Simulation summary

Task: estimate the B3LYP-D4/C-PCM result for the second transition state in the aqueous oxidation of the Si-Si bond of Si(OH)3-SiH3 (a cluster model of silicon) by HO2⁻ (1 further explicit water, etchant at 1 mol/L, multistep oxidation; at this point: Si-O forms, Si-Si breaks, O-O breaks and H transfer).
Answer: Si–Si distance to the leaving group 2.481 Å and magnitude of the imaginary wavenumber 472 cm-1

Q: What does rev-vdW-DF2 give for SiBr2CH3 adsorbed on W(110) (remark: this method missed its lab check; some starts fell apart, so it may be short-lived)?
A: The formation energy with CH4(g), SiH4(g), HBr(g) and H2(g) as reference species is -3.62 eV.

Q: What does r2SCAN+rVV10 give for a surface Ru atom (bonded to 6 Al and 4 Ru, and to 2 C of the adsorbate; 0.2 Å above the adsorbate-free surface's top heavy atom; one of 2 alike) beside intact adsorbed CpH on bare RuAl (110) substrate (surface coverage 1.00 nm⁻²)?
A: The Ru-Al bond length (min) is 2.56 Å, the longest Ru-Al bond distance is 2.69 Å, the smallest bond length d(Ru–Ru) is 2.94 Å, the max. Ru-Ru bond distance is 3.11 Å, the minimum Ru–C bond distance to the adsorbed species is 2.19 Å and the length of the longest ruthenium–carbon bond to the adsorbed species is 2.26 Å.

Task: estimate the RPA@PBEsol//r2SCAN+rVV10 result for the reaction OH(surface) + HBr(g) → Br(surface) + H2O(g) on rearranged form of amorphous InGaZnO4 with OH, after replacing 0.9 OH per nm² by Br (1.16 nm² cell) (remark: not checked against measurements; one patch of a glass that a learned potential made).
Answer: mean energy change of the reaction on going from zero to this coverage -1.04 eV

Q: What does PBE0-D3(BJ)//ωB97X-D3(BJ) give for the gas-phase reaction Al(CH3)3 + SiH3OH → Al(OSiH3)(CH3)2 + CH4 (second reactant: a molecular model of a lone silanol, in its smallest model; surface modeled: silica) (remark: not checked against measurements)?
A: The enthalpic barrier at 298 K from infinitely separated reactants along the singlet reaction path is -33.3 kJ/mol.

Q: What does ωB97M-V//PBE0-D3(BJ) give for the gas-phase reaction GaH3(SMe2) → GaH3 + Me2S (remark: this method missed its lab check)?
A: The bond dissociation energy at 298 K (as an enthalpy) is 71.2 kJ/mol, the ΔrG (298 K, 1 bar) is 32 kJ/mol, the ΔrG (500 K, 1 bar) is 5 kJ/mol and the ΔrG (700 K, 1 bar) is -21 kJ/mol.

Task: estimate the r2SCAN on r2SCAN+rVV10 geometries result for an O atom (in AlClHO; bonded to H and Al; accepting an H bond from O) of the adsorbed product of the step O-AlCl2* + H2O → O-AlCl(OH)* + HCl (earlier: AlCl3 monomer binds at O-H and loses Cl as HCl) on α-cristobalite SiO2(101) with 4.9 single silanols per nm² (coverage 0.61 per nm²) (remark: the product may have lower forms).
Answer: Q_Bader of O (ground state) -1.43 e, Bader charge on O in the core-hole state, including the charge of the hole -0.80 e and increase in the adsorbate's Bader electron population with the core hole (an overestimate of the charge transfer) 0.12

Task: estimate the HSE06 on r2SCAN geometries result for Ge-substituted ZnO (P63mc, Zn-site dopant fraction 6.25%, dopant concentration 2.6×10²¹ cm⁻³) (periodic dopants in the neutral charge state, lattice vectors of the r2SCAN-relaxed undoped host, spin-orbit effects omitted) (remark: not checked against measurements).
Answer: shift of the valence band maximum on doping, referenced to the host atomic cores 0.144 eV, fraction of spectral weight preserved at the valence band edge 63 % and Ge character of the VBM 0.0 %